Ga8Te3Se5 [Pm], Br substituting for Te (site 1 of 3), 1 in 6
functional: HSE06+D3(BJ)
theoretical energy separation between the highest filled and lowest empty states: 0.000 eV